Simulation summary

Crystal; Symmetry; System; Method; Remark; Result
AuCu7; Fm-3m; -; GFN1-xTB (tight binding); -; average volume per atom 14.5 Å³/atom
Fe3ZnGe2; P6/mmm; -; GGA-PBEsol; -; average volume per atom 13.9 Å³/atom
IrPd; I41/amd; on the lattice of IrNi; SevenNet-0 (machine-learned potential); -; "Hill-averaged shear modulus GH 125.6 GPa; aggregate Young's modulus Y (VRH) 353.4 GPa; elastic modulus C11 714.9 GPa; elastic modulus C12 594.8 GPa; elastic modulus C13 597.9 GPa; elastic modulus C33 656.2 GPa"
CdMg2ZnS4; P3m1; P3m1 order with 30% unlike pairs; SCAN+rVV10; doubtful: it includes the strain energy of another functional's geometry; E_form -1.27 eV per atom